Computed values

monoclinic Y₂Hf₂N₃(001) (#12), 16.4 Å film
functional: r2SCAN+SOC
density of states within about 0.2 eV of the Fermi energy: 0.412 states/eV per atom

rhombohedral SrMgZn₂(112̄0) (#166), 4.6 Å film
functional: DFT-HSE06
density of states within about 0.2 eV of the Fermi energy: 0.705 states/eV per atom

monoclinic Ti₂Cr₂C₃ (#12)
functional: DFT-PBEsol
density of states within about 0.2 eV of the Fermi energy: 0.660 states/eV per atom
GH: 135.2 GPa
isotropic Young's modulus in the Voigt–Reuss–Hill (VRH) scheme: 337.6 GPa
VRH Poisson's ratio: 0.249
longitudinal wave speed cL in a polycrystal: 8.576 km s⁻¹
aggregate shear-wave velocity VS: 4.959 km s⁻¹

rhombohedral Sc₄Rh₂NiGa(101̄0) (#166), 5.2 Å film
functional: optB88-vdW
density of states within about 0.2 eV of the Fermi energy: 0.815 states/eV per atom

tetragonal Ba₄Sr₄Ca₅(101) (#87), 16.5 Å film
functional: DFT-PBEsol
density of states within about 0.2 eV of the Fermi energy: 1.531 states/eV per atom

tetragonal CaY₂Au₃(110) (#123), 10.1 Å film
functional: HSE12s+SOC
density of states within about 0.2 eV of the Fermi energy: 0.608 states/eV per atom

cubic TaNbMoCr(110) (#216), 8.9 Å film
functional: DFT-HSE06
density of states within about 0.2 eV of the Fermi energy: 0.822 states/eV per atom

trigonal AuAg₂In(101̄0) (#164), 13.1 Å film
functional: DFT-PBEsol
remark: doubtful
density of states within about 0.2 eV of the Fermi energy: 0.310 states/eV per atom